Calculated properties

Calculations on Pd₃SmS₄ (space group Pm3̄n, #223) with DFT-r2SCAN yield a Sm 5d orbital occupancy per atom of 1.8, a Pd 4d orbital occupancy per atom of 9.0, a palladium 4d band centre (filled states only, Fermi level at zero) of -3.27 eV, a S 3p orbital occupancy per atom of 4.5 and a sulfur 3p band centre (filled states only, Fermi level at zero) of -4.38 eV.
Calculations on GaSc₂Si (space group Amm2, #38) with DFT-r2SCAN yield a Sc 3d orbital occupancy per atom of 1.8, a scandium 3d band centre (filled states only, Fermi level at zero) of -1.59 eV, a Ga 4s orbital occupancy per atom of 1.2, a gallium 4s band centre (filled states only, Fermi level at zero) of -6.66 eV, a Ga 4p orbital occupancy per atom of 2.6 and a gallium 4p band centre (filled states only, Fermi level at zero) of -2.62 eV.
With DFT-r2SCAN, we obtain for Ca3In2Ga2 (space group C2/m) a Ga 4p orbital occupancy per atom of 2.7 and a gallium 4p band centre (filled states only, Fermi level at zero) of -2.37 eV.
Calculations on SnNiCe (space group P6₃/mmc, #194) with DFT-r2SCAN yield a Sn 5s orbital occupancy per atom of 1.3, a tin 5s band centre (filled states only, Fermi level at zero) of -7.47 eV, a Sn 5p orbital occupancy per atom of 2.9 and a tin 5p band centre (filled states only, Fermi level at zero) of -2.12 eV.
With DFT-r2SCAN, we obtain for TlYSe₂O₈ (space group P3̄m1, #164) a Tl 6s orbital occupancy per atom of 2.0, a centroid of the occupied Tl 6s PDOS (E_VBM = 0) of -1.59 eV, a Tl 6p orbital occupancy per atom of 0.4, a centroid of the occupied Tl 6p PDOS (E_VBM = 0) of -2.03 eV, an Y 4d orbital occupancy per atom of 1.1 and a centroid of the occupied Y 4d PDOS (E_VBM = 0) of -3.31 eV.
With r2SCAN+rVV10, we obtain for C₁₀H₁₃Cl₃CoN₄ (space group Cc, #9) a H 1s orbital occupancy per atom of 0.6, a centroid of the occupied H 1s PDOS (E_VBM = 0) of -6.89 eV, a Cl 3p orbital occupancy per atom of 5.6 and a centroid of the occupied Cl 3p PDOS (E_VBM = 0) of -2.57 eV.
With DFT-r2SCAN, we obtain for AgCo3Pd2Se8 (space group R3m) a Se 4p orbital occupancy per atom of 4.4 and a selenium 4p band centre (filled states only, Fermi level at zero) of -3.79 eV.
With r2SCAN+rVV10, we obtain for PaRbI₆ (space group C2/m, #12) a Rb 4p orbital occupancy per atom of 6.0, a centroid of the occupied Rb 4p PDOS (E_VBM = 0) of -10.65 eV, a Pa 6d orbital occupancy per atom of 2.8, a Pa 5f orbital occupancy per atom of 1.7, a centroid of the occupied Pa 5f PDOS (E_VBM = 0) of -1.15 eV and an I 5p orbital occupancy per atom of 5.2.
Calculations on Ga₉ZnZr₂ (space group P4/mmm, #123) with DFT-r2SCAN yield a Zr 4d orbital occupancy per atom of 3.3, a zirconium 4d band centre (filled states only, Fermi level at zero) of -2.73 eV, a Zn 3d orbital occupancy per atom of 10, a zinc 3d band centre (filled states only, Fermi level at zero) of -7.73 eV, a Ga 4s orbital occupancy per atom of 1.1 and a gallium 4s band centre (filled states only, Fermi level at zero) of -6.29 eV.
With r2SCAN+U, we obtain for NpPb₂Tl₂O₆ (space group C2/m, #12) an O 2p orbital occupancy per atom of 4.7 and a centroid of the occupied O 2p PDOS (E_VBM = 0) of -2.18 eV.
Calculations on NbRbTeO₆ (space group Imma, #74) with DFT-r2SCAN yield a Rb 4p orbital occupancy per atom of 6.0, a centroid of the occupied Rb 4p PDOS (E_VBM = 0) of -8.70 eV, a Nb 4d orbital occupancy per atom of 2.5, a centroid of the occupied Nb 4d PDOS (E_VBM = 0) of -3.46 eV, a Te 5s orbital occupancy per atom of 0.6 and a centroid of the occupied Te 5s PDOS (E_VBM = 0) of -9.58 eV.
Calculations on Mn₂CrTi (space group Fm3̄m, #225) with DFT-r2SCAN yield a Ti 3d orbital occupancy per atom of 3.1, a titanium 3d band centre (filled states only, Fermi level at zero) of -1.49 eV, a Cr 3d orbital occupancy per atom of 4.9, a chromium 3d band centre (filled states only, Fermi level at zero) of -2.65 eV, a Mn 3d orbital occupancy per atom of 5.8 and a manganese 3d band centre (filled states only, Fermi level at zero) of -2.50 eV.
Calculations on InTiCo₂ (space group P4/mmm, #123) with DFT-r2SCAN yield a Co 3d orbital occupancy per atom of 7.9, a cobalt 3d band centre (filled states only, Fermi level at zero) of -1.92 eV, a Ti 3d orbital occupancy per atom of 2.9, a titanium 3d band centre (filled states only, Fermi level at zero) of -1.99 eV, an In 5s orbital occupancy per atom of 1.1 and an indium 5s band centre (filled states only, Fermi level at zero) of -6.43 eV.
With DFT-r2SCAN, we obtain for Y2FeAgC (space group P4/mmm) an Y 4d orbital occupancy per atom of 2.1, an yttrium 4d band centre (filled states only, Fermi level at zero) of -2.21 eV, a Fe 3d orbital occupancy per atom of 6.7, an iron 3d band centre (filled states only, Fermi level at zero) of -2.34 eV, an Ag 4d orbital occupancy per atom of 9.7 and a silver 4d band centre (filled states only, Fermi level at zero) of -5.20 eV.
Calculations on IrNi₂Nb (space group Cmcm, #63) with DFT-r2SCAN yield a Nb 4d orbital occupancy per atom of 4.3, a niobium 4d band centre (filled states only, Fermi level at zero) of -3.53 eV, a Ni 3d orbital occupancy per atom of 8.8, a nickel 3d band centre (filled states only, Fermi level at zero) of -2.21 eV, an Ir 5d orbital occupancy per atom of 8.0 and an iridium 5d band centre (filled states only, Fermi level at zero) of -3.62 eV.
Calculations on strontium tetrafluoroborate (space group C2/m, #12) with DFT-r2SCAN yield a B 2p orbital occupancy per atom of 0.8, a centroid of the occupied B 2p PDOS (E_VBM = 0) of -4.16 eV, a F 2p orbital occupancy per atom of 5.6 and a centroid of the occupied F 2p PDOS (E_VBM = 0) of -1.91 eV.